DFT results

Ga4PBi2Sb (I-42m) by HSE03 => calculated bandgap energy 0.0 eV
rhombohedral Ni<sub>3</sub>CuAl<sub>4</sub> (R-3m, no. 166), -1% (0001) biaxial strain by PBEsol => calculated bandgap energy 0.0 eV
ScGa3O6 (P-3m1) by LDA => calculated bandgap energy 2.3 eV
trigonal WMoSe<sub>3</sub>Te (P3m1, no. 156) by r2SCAN => calculated bandgap energy 0.9 eV